Computed values

crystal  symmetry  case  theory  result
orthorhombic Ta2Se5  Pmmn  -3% biaxial strain in the (001) plane, other dimensions held  DD-r2SCANH  computed minimum direct energy gap 1.344 eV
rhombohedral Rb2Pb2AsP  R3m  on the lattice of Cs2Pb2AsP  evGW0@r2SCAN  computed minimum direct energy gap 0.647 eV
tetragonal GaAl4N2As3  I-4m2  at 3 GPa  HISS  computed minimum direct energy gap 0.335 eV
rhombohedral Mg2GaVO6  R3  on the lattice of Mg2InVO6  HSE06 hybrid DFT  computed minimum direct energy gap 3.513 eV; direction-averaged hole mass m_h (harmonic mean) 1.422 m0
Ta3NbO10  P1  +3% uniaxial strain along [100], other dimensions held  DFT-LDA  computed minimum direct energy gap 2.762 eV
BNH2  P43212  at 1 GPa  HSE06+D3(BJ)  computed minimum direct energy gap 6.625 eV; direction-averaged hole mass m_h (harmonic mean) 4.988 m0
trigonal Cd3SiS2F6  P-3m1  on the lattice of Hg3SiS2F6  DD-r2SCANH  computed minimum direct energy gap 5.651 eV
tetragonal carbon diselenide (CSe2)  P42/mnm  -  r2SCAN0  computed minimum direct energy gap 4.162 eV
tetragonal Cs2TaSBr5  I4mm  -  evGW@r2SCAN  computed minimum direct energy gap 4.988 eV
trigonal Hg2BeSeTe2  P3m1  -  HSE06 hybrid DFT  computed minimum direct energy gap 0.464 eV
orthorhombic SnSi4  Imm2  -  HSE06 hybrid DFT  computed minimum direct energy gap 1.013 eV
triclinic C16H12N8Se2  P-1  -  mBJ  computed minimum direct energy gap 2.463 eV